Task: estimate the PET-OMAD-S (machine-learned potential) result for fluorite-type PtAl2.
Answer: v_L (polycrystal) 4.896 km/s, polycrystalline transverse sound velocity 2.370 km/s and Θ_D (elastic) 307.9 K

Task: estimate the r2SCAN result for LaIn3 in Pm-3m.
Answer: DOS near E_F (about ±0.2 eV) 0.472 states/eV per atom, direction-averaged Drude plasma frequency 5.960 eV and ρ_0λ averaged over transport directions 11.90 10⁻¹⁶ Ω m²